Computed values

r²SCAN+rVV10 predicts that thiophene adsorbed on β-Si3N4(0001) with 6.0 F and 6.0 NH per nm² (coverage 0.67 per nm², intact) has a total Bader charge summed over the adsorbate atoms, net of nuclear charge of 0.05 e and an adsorption-induced vacuum level shift of -0.17 eV.
r²SCAN+rVV10 gives the reaction Y-O-H* + Hf(NMe2)4 → Y-O-Hf(NMe2)3* + HNMe2 (next cycle's ligand exchange; following O-H* + YCp3 → O-Y(C5H5)2* + CpH and then O-Y(C5H5)2* + H2O → O-Y(C5H5)(OH)* + CpH and then O-Y(C5H5)(OH)* + H2O → O-Y(OH)2* + CpH; the grafted Y is bonded to three O and one OH of the surface) on SiO2(101) surface (α-cristobalite) bearing 4.9 OH/nm² as single silanols (1.63 nm² cell) (remark: a surface group had already gained or lost an atom, unlike in the equation; the reference surface relaxed to a lower form; the starting fragment isn't quite the equation's) a Bader atomic charge Q(O) of the reacting atom in the transition-state structure of -1.34 e, a Bader atomic charge Q(H) of the reacting atom in the transition-state structure of 0.57 e, a Bader atomic charge Q(Hf) of the reacting atom in the transition-state structure of 2.49 e and a Bader atomic charge Q(N) of the reacting atom in the transition-state structure of -1.24 e.
harmonic transition-state theory on optB88-vdW//rev-vdW-DF2 gives *CH3CH(CH3)C(CH3)CH3 → *CH3C(CH3)C(CH3)CH3 + *H over Ru(0001) (remark: the same calculation in rev-vdW-DF2 missed its lab check on barriers; no saddle, as the path falls straight to the products) a log10(kf/s⁻¹) at 200 °C of 11.5, a log10(kf/s⁻¹) at 300 °C of 11.8, a log10(kf/s⁻¹) at 400 °C of 12.1 and a log10 of the reverse rate coefficient in s⁻¹ per surface site at 300 °C, for unit coverages of the reacting species of 6.9.
r²SCAN on r²SCAN+rVV10 geometries predicts that an N atom (in C8H25N4Sn; bonded to 2 C and Sn) of reacted Sn(NMe2)4 (turned into C8H25N4Sn (with H from the slab, on Hf and O)) on hydroxyl-covered monoclinic HfO2(-111) with OH densities of 2.3 nm⁻² (terminal) and 2.3 nm⁻² (bridging) (coverage 0.76 per nm²) (remark: other products may be lower) has a ground-state q_Bader(N) of -1.31 e, an atoms-in-molecules (AIM) charge on N with the core vacancy present and its charge counted of -1.21 e and a Bader electrons gained by the adsorbate upon core-hole creation (overestimates the charge transfer) of 0.17.